With MACE-MPA-0+D3(BJ) (machine-learned potential), we obtain for Hf4S7Se (P3m1) (remark: without LO-TO splitting) a highest-frequency Γ mode without LO–TO splitting of 329 cm⁻¹.
With GGA-PBEsol, we obtain for CsGa7 (R-3m) (-1.5% uniaxial strain along [1-100]) a calculated band-gap energy of 0.00 eV.
With SevenNet-0 (machine-learned potential), we obtain for HfNbCr$_2$Mo$_4$ (P4/mmm, No. 123) a lowest zone-center optical phonon frequency (negative if imaginary) of 51.19 cm⁻¹.
Calculations on InSc$_3$AlN$_5$ (Cm, No. 8) with vdW-DF yield an average electron effective mass of 0.53 m0.